Simulation summary

[r2SCAN+rVV10] hydroxylated (0001) surface of α-Al₂O₃ at a bridging OH coverage of 15.3 nm⁻², band of the C-C stretch of CH bonded to two C (mixed with the antisymmetric deformation of CH3 bonded to C; bend of CH bonded to two C; the lower in wavenumber of 2 such; one mode per cell) at the reacting site after the step O-H* + Hf(MeCp)2Me(OMe) → O-Hf(MeCp)2(OMe)* + CH4, supercell cross-section 1.4 nm² (remark: such values missed their lab check in r2SCAN+rVV10; the product may have lower forms): harmonic wavenumber = 1453 cm-1
[ωB97M-V/SMD//B3LYP-D4] the aqueous cleavage of the Si-N bond of Si(NH2)2F-NHSiH3 (a cluster model of silicon nitride) by water (helped by H3PO4), 3 further explicit waters, etchant at 1 mol/L, associative path (remark: this method missed its lab check; probably overstates the barrier, as another protonated group would leave first; another of the molecules may react from a side branch more easily; ωB97M-V's Si-N barriers are far below those from measured etch rates): gas-phase electronic part of the Gibbs energy barrier at 25 °C = 103.7 kJ/mol, continuum solvation part of the Gibbs energy barrier at 25 °C = -48.6 kJ/mol, zero-point part of the Gibbs energy barrier at 25 °C = 2.0 kJ/mol, thermal enthalpy part of the Gibbs energy barrier at 25 °C = -0.6 kJ/mol, entropic (-TΔS) part of the Gibbs energy barrier at 25 °C = 1.5 kJ/mol
[r2SCAN] O₂Si-back-bonded Si dangling bond near the SiO₂/Si(110) interface, 1.4 Å into the amorphous SiO2 from interface 1, total charge 0, reaction: Si-F + H2O → Si-OH + HF (remark: one path at one site in one model; a route with other bond changes is lower; not checked against measurements): energy of the transition state relative to the neutral passivated site alone and H2O in the gas = 1.39 eV
[r2SCAN ΔSCF] amorphous gallium zinc oxide with an atomic Ga:Zn ratio of 5:1, Ga atom (with a share of the trapped electrons; neighbours O at 1.85, 1.89 and 1.94 Å; nearest metal Ga at 2.42 Å; 1.59 Å from the defect) at an O vacancy holding one H (charge -1; as H on metal; the missing O was bonded to 2 Ga and 1 Zn; nearest metals Ga at 1.6 Å, Ga at 1.6 Å, Zn at 2.3 Å, Ga at 2.9 Å and Ga at 3.1 Å) (remark: not checked against measurements; a learned potential made the glass; metals trap two of the electrons; without the cell's charged background, about 0.2 eV higher per unit of positive charge): core-level Ga 2p binding-energy shift (relative to its element's mean in the defect-free film) = -0.38 eV
[r2SCAN with semicore states] amorphous indium gallium oxide with an atomic In:Ga ratio of 1:5, O atom (bonded to 3 Ga at 1.86 to 2.32 Å), quenched structure 5, no defects (remark: such values missed their lab check; a learned potential made the glass; the sign means little, as η is near 1): quadrupole coupling C_Q of ¹⁷O = 4.99 MHz
[r2SCAN] WSi₂ (tungsten disilicide) in I4/mmm, tetragonal, unsupported nanowire of diameter 2 nm with its axis along [110], made, wire stoichiometry W₃₆Si₇₀, 106 atoms in the 1D unit cell (remark: this method missed its lab check on elements' work functions): work function = 4.42 eV
[r2SCAN] wurtzite GaN in P63mc, Cd on Ga's site next to Mn on Ga's site, in its lowest form at each charge (remark: not checked against measurements): lowest principal value of the elastic dipole (positive if it expands the crystal) (charge +1, Fermi level at the valence band top) = 6.7 eV, middle principal value of the elastic dipole (positive if it expands the crystal) (charge +1, Fermi level at the valence band top) = 9.5 eV, highest principal value of the elastic dipole (positive if it expands the crystal) (charge +1, Fermi level at the valence band top) = 9.5 eV
[HISS] wurtzite zinc oxide, P substitutional on O, total spin moment of 1 μB in the 0 charge state and 0 μB in the -1 charge state (remark: this method missed its lab check): transition level above valence band (0/-1) = 2.32 eV, transition level below conduction band (0/-1) = 1.14 eV; vs expt.: ZnO (P63mc): defect level above the valence band = 130 meV (for P, acceptor, O site), defect level above the valence band = 127 meV (for P, acceptor, photoluminescence)
[ωB97M-V//ωB97X-D3(BJ)] gas-phase ion-pair formation e⁻ + Mg(OH)(Me-amd) → Mg(Me-amd)⁺ + OH⁻ + e⁻, Me-amd: N,N'-dimethylacetamidinato (remark: not checked against measurements): thermochemical threshold energy at 0 K = 8.93 eV
[ωB97M-V//ωB97X-D3(BJ)] MoOCl₃ + SiH₂Cl₂ → MoH(O)Cl₂ + SiHCl₃ (gas-phase ligand exchange): Eckart tunneling factor at the highest transition state (100 °C) = 1, Eckart tunneling factor at the highest transition state (200 °C) = 1, Eckart tunneling factor at the highest transition state (300 °C) = 1, Eckart tunneling factor at the highest transition state (400 °C) = 1
[ωB97X-D3(BJ)] reactant complex of the gas-phase ligand exchange WOF4 + SiH3N(CH3)2 → WO(N(CH3)2)F3 + SiH3F, total electron spin 0: W-F distance (bond that the reaction breaks) = 1.87 Å, W-F Mayer bond order (bond that the reaction breaks) = 0.94, Si-N distance (bond that the reaction breaks) = 1.79 Å, Si-N Mayer bond order (bond that the reaction breaks) = 0.90, W-N distance (bond that the reaction forms) = 2.45 Å, W-N Mayer bond order (bond that the reaction forms) = 0.28
[r2SCAN] amorphous indium gallium oxide with an atomic In:Ga ratio of 2:1, O atom (bonded to 3 In and 1 Ga; 2.56 Å from the defect) at an O vacancy (charge 0; the missing O was bonded to 4 In; nearest metals In at 1.8 Å, In at 1.9 Å, In at 2.4 Å, In at 2.5 Å and Ga at 3.5 Å) (remark: such values missed their lab check; a learned potential made the glass): quadrupole coupling C_Q of ¹⁷O = 2.47 MHz, field-gradient asymmetry η = 0.15
[rev-vdW-DF2//r2SCAN+rVV10] Co(0001) with 4.8×10¹⁴ F/cm² on its terrace, etch step *CoF + *F → CoF2(g) (the Co is an adatom, and takes F from the terrace), 0.84 nm^2 surface supercell (remark: not checked against measurements): activation barrier (from the start of the path) = 0.38 eV, reverse barrier (from the adsorbed products) = 0.50 eV
[r2SCAN] NbC (niobium carbide) in Fm3̄m, cubic, B diffusing interstitially, rate-limiting transition state for 3D diffusion, B adjacent to 2 C: vibrational energy ħω of B in the fixed host (lower of two modes across the path) = 116 meV, vibrational energy ħω of B in the fixed host (higher of two modes across the path) = 136 meV
[r2SCAN] Ni₂Si (dinickel silicide) in Pnma, orthorhombic, one He atom captured by the Ni monovacancy, lowest in energy of the symmetry-distinct Ni sites (remark: not checked against measurements; includes the vacancy's move to another kind of site): log10 of the vacancies per host atom needed to trap half of the He (100 °C) = -40.5, log10 of the vacancies per host atom needed to trap half of the He (400 °C) = -22.7, log10 of the vacancies per host atom needed to trap half of the He (800 °C) = -14.5
[HSE06+D3(BJ)//r2SCAN+rVV10] a 6-atom Zn cluster on a free monolayer of MoS2, with one top S in 16 missing, lowest form found, unreacted with the surface (remark: the same calculation in r2SCAN+rVV10 missed its lab check; each separated part has a vacancy of its own; a larger cell may hold a lower, longer shape): binding energy per atom against isolated adatoms (positive if bound) = -0.53 eV, energy to split into adsorbed clusters of 4 and 2 atoms = -0.80 eV
[HSE06] carbon dangling bond (three silicon neighbors) with added fluorine near the interface between SiO₂ and the polar faces of 4H-SiC (model 2), 1.0 Å inside 4H-SiC from interface 2, SiO₂/4H-SiC on the (0001̄) C face (remark: one site in one model): net spin moment (charge state 0) = 0.00 μB, length of the F atom's shortest bond, to C (charge state 0) = 1.424 Å, intrinsic atomic orbital (IAO) charge of the F atom (charge state 0) = -0.31 e
[r2SCAN] amorphous indium gallium oxide with an atomic In:Ga ratio of 1:2, O atom (bonded to 2 In and 2 Ga; 3.26 Å from the defect) at an O vacancy holding one H (charge +1; as H on metal; the missing O was bonded to 1 In and 2 Ga; nearest metals Ga at 1.7 Å, In at 2.2 Å, Ga at 2.4 Å, In at 3.2 Å and Ga at 3.6 Å) (remark: not checked against measurements; a learned potential made the glass; without the cell's charged background, about 0.2 eV higher per unit of positive charge; with the core hole its sign may differ): initial-state O 1s binding-energy shift (relative to its element's mean in the defect-free film) = 0.69 eV, initial-state O 1s binding-energy shift (relative to the same atom without the defect) = 0.14 eV
[RPBE//r2SCAN+rVV10] β-Si₃N₄(0001) (6.0 OH/nm², 6.0 NH/nm²) after Br substitution of 4.0 OH/nm², reaction OH(surface) + HBr(g) → Br(surface) + H2O(g), 1.50 nm^2 surface supercell (remark: not checked against measurements; the starting surface has a lower form): mean reaction energy (from zero up to this coverage) = 0.35 eV, mean reaction energy (from 2.0 per nm² up to this coverage) = 0.37 eV
[LAK] Si on Hf's site in a stack of monoclinic HfO2(010) between Mo(110) electrodes with 5.6 more O per nm², 10.6 Å from the electrode's outer plane at interface 2, in the monoclinic HfO2, at a site bonded to 7 O, 9.4×10¹³ per cm² (remark: one site in one model; not checked against measurements): formation energy at the electrode's Fermi level (against Si and hcp Hf) = 4.69 eV
[r2SCAN with semicore states] glassy Ga₂O₃, O atom (bonded to 3 Ga at 1.84 to 1.94 Å) (the highest in coupling of 3 such), quenched structure 7, no defects (remark: such values missed their lab check; a learned potential made the glass): quadrupole coupling C_Q of ¹⁷O = 6.95 MHz
[r2SCAN] B-doped Σ11(113)[11̄0] symmetric tilt grain boundary in bcc W, areal solute density 1.0 atoms/nm² (remark: this method missed its lab check): segregation energy from its most stable site in bulk W (negative if bound) (most stable site) = -4.48 eV
[LAK with a full core hole on r2SCAN geometries] amorphous In-Ga-Zn-O (In:Ga:Zn = 3:2:1), O atom (neighbours Ga at 1.90 Å (which has 4 O), In at 2.28 Å (5 O), In at 2.34 Å (6 O), In at 2.35 Å (5 O); 2.48 Å from the defect) at an O vacancy (charge 0; the missing O was bonded to 4 In; nearest metals In at 1.7 Å, In at 2.1 Å, In at 2.1 Å, In at 2.3 Å and Ga at 3.3 Å), broadened by 1 eV, energy scale aligned to the experimental peak of ZnO (remark: such values missed their lab check; a learned potential made the glass): onset of the O K-edge absorption (where the cross-section reaches 0.25 Mb) = 531.25 eV, centroid of the O K-edge absorption (over 528 to 548 eV) = 538.02 eV, peak energy of the O K-edge absorption (1st of 2 peaks) = 534.1 eV, peak energy of the O K-edge absorption (2nd of 2 peaks) = 536.9 eV
[r2SCAN+rVV10] polar Pca2₁ phase of Hf₀.₂₅Zr₀.₇₅O₂ with 12.5 cat.% Y and compensating vacancies on 3.12% of O sites, stress-free, one Zr₂₁Hf₇Y₄O₆₂ SQS, homogeneous ferroelectric reversal along the tetragonal-mediated path (remark: a more distorted form of the stress-free polar phase is lower): mean travel of the anions relative to the cations = 0.430 Å, effective charge of an anion over its travel = -2.00 e
[PBEsol + Landauer transport] nickel on the Al sublattice at the Σ3 (111)[11̄0] symmetric tilt grain boundary in RuAl with the CsCl structure, areal solute density 3.24 atoms/nm² (remark: the same calculation in r2SCAN missed its lab check on pure metals' clean boundaries; may not be converged; its magnetic state is unsure): specific resistance of one spin channel alone (spin up) = 3.74 fΩ m², specific resistance of one spin channel alone (spin down) = 3.74 fΩ m²
[r2SCAN with HSE06 band edges] HfSiO4 in I41/amd, Na on Si's site (remark: an unsure finite-size correction; the host's gap may be too narrow; the carriers probably lie mostly on the host's atoms): transition level above valence band (-2/-3) = 2.67 eV, transition level below conduction band (-2/-3) = 4.58 eV
[r2SCAN on HSE06 geometries] m-hafnium oxide, N–Li complex (N_{O}–Liᵢ), defect charge +1, S = 1/2, O position (3 × Hf, d_avg = 2.08 Å), ~C1 point symmetry (remark: this charge is never the stable one): net spin on all the Hf atoms = -0.01 electrons, net spin on all the Li atoms = 0.00 electrons, net spin on all the N atoms = 0.82 electrons, net spin on all the O atoms = 0.18 electrons
[r2SCAN on r2SCAN+rVV10 geometries] α-cristobalite SiO2(101) with 4.9 single silanols per nm², O atom (in C4H10AlO3; bonded to O and C) of the adsorbed product of the step O-AlEt2* + O3 → O-AlEt(OOOEt)* (earlier: AlEt3 monomer binds at O-H and loses Et as C2H6), coverage 0.61 per nm² (remark: the product may have lower forms): Bader charge of O (ground state) = -0.56 e, Bader charge of O (with the core hole, counting its charge) = -0.31 e, adsorbate's gain of Bader electrons with the core hole (which overstates the charge transfer) = 0.10
[ωB97M-V/SMD//B3LYP-D4] the intermediate in the aqueous cleavage of the B-O bond of B(OH)2-OSi(OH)3 (a cluster model of borosilicate glass) by H3PO4, 6 further explicit waters, etchant at 1 mol/L, associative path; at this point: adduct: B-O Wiberg bond order (bond to the leaving group) = 0.79, intrinsic atomic orbital charge on the central B = 0.86 e, intrinsic atomic orbital charge on the leaving O = -0.90 e
[HISS] monoclinic zirconia in P2₁/c, monoclinic, Sc substitutional on Zr, total spin moment of 1 μB in the 0 charge state and 0 μB in the -1 charge state (remark: the same atoms are lower as another defect; such values missed their lab check): vertical emission energy if radiative (electron capture at charge 0) = 3.49 eV
[LDA] Pca2₁ HfO₂ with Y on 6.25% and Nb on 6.25% of the cation sites, in-plane lattice fixed to the polar phase's (001) plane at -2% biaxial strain, most stable orientation of this phase, one Hf₂₈Y₂Nb₂O₆₄ special quasirandom structure (remark: not checked against measurements): shortest edge of the pseudocubic cell = 4.889 Å, middle edge of the pseudocubic cell = 5.085 Å, longest edge of the pseudocubic cell = 5.207 Å
[r2SCAN+rVV10] single F atom on free-standing 1L h-BN with a one-ring hexavacancy (remark: not checked against measurements; roughly relaxed, and needn't be a minimum or a saddle): energy relative to the free atom (held at the neck of the widest channel) = -1.29 eV